Calculated properties

Task: estimate the PBEsol result for Mn4 S1 Se1 Te3 Zn1 (space group Cm) (remark: not the ground state).
Answer: heat of formation -0.1 eV per atom

Task: estimate the HSE06 result for Ga3 P4 Sb1 (space group P3m1).
Answer: atomic volume 23 Å³/atom